Computed values

At the HSE06 level, TiMoAu (P4/nmm, No. 129) shows a theoretical band gap of 0.0 eV. At the r2SCAN+rVV10 level, ZrSnNi4 (F-43m, No. 216) (at 2.5 GPa) shows an electronic density of states near the Fermi level (within about 0.2 eV) of 0.902 states/eV per atom.